tetragonal RuWO4 in P-42_1m, V(O)⁰ center (next to 1 Ru and 2 W), 24-atom cell
functional: r2SCAN meta-GGA
average DOS within approximately ±0.4 eV of the Fermi level: 0.205 states/eV per atom

cubic SnPtCdLi in F-43m
functional: r2SCAN meta-GGA
average DOS within approximately ±0.4 eV of the Fermi level: 0.248 states/eV per atom

cubic Fe8CN in Fm-3m
functional: AM05
average DOS within approximately ±0.4 eV of the Fermi level: 1.057 states/eV per atom
spin polarization ratio near the Fermi energy: -37.99 %
maximum site-projected spin moment: 2.766 Bohr magnetons

cubic AlNb6As in Pm-3
functional: DFT (PBEsol)
remark: doubtful
average DOS within approximately ±0.4 eV of the Fermi level: 0.978 states/eV per atom

AuAg9InSn in P4mm, neutral Ag vacancy (next to 8 Ag and 4 Au), 24-atom cell
functional: rSCAN
average DOS within approximately ±0.4 eV of the Fermi level: 0.298 states/eV per atom

hexagonal NbTa2N3 in P-6, Ta(Nb)⁰ center, 36-atom cell
functional: revPBE
average DOS within approximately ±0.4 eV of the Fermi level: 0.119 states/eV per atom

D022 Al3Ti, V(Al)⁰ center (site 2 of 2), 36-atom cell
functional: r2SCAN meta-GGA
average DOS within approximately ±0.4 eV of the Fermi level: 0.481 states/eV per atom

pyrite-type Bi2Pt in Pa-3, Ag(Pt) center, 12.5% Ag
functional: r2SCAN meta-GGA
average DOS within approximately ±0.4 eV of the Fermi level: 0.376 states/eV per atom

monoclinic Rh4SrBaGe4 in C2/m, V(Ge)⁰ center (site 2 of 2), 30-atom cell
functional: DFT (PBEsol)
average DOS within approximately ±0.4 eV of the Fermi level: 0.378 states/eV per atom

ZrMoS4 in P-6m2, Cl substituting for S (next to 3 Zr), under -1.6% of biaxial strain in the (0001) plane, 1 in 16
functional: GFN1-xTB (tight binding)
average DOS within approximately ±0.4 eV of the Fermi level: 0.271 states/eV per atom

Hf2TiVN4 in P2/m, Bi substituting for V, 1 in 4
functional: DFT (PBE)
remark: doubtful
average DOS within approximately ±0.4 eV of the Fermi level: 0.376 states/eV per atom
net spin magnetisation per cell: 1.501 Bohr magnetons
maximum site-projected spin moment: 1.525 Bohr magnetons

hercynite (Al2FeO4)
functional: DFT (PBEsol)
remark: doubtful
average DOS within approximately ±0.4 eV of the Fermi level: 0.395 states/eV per atom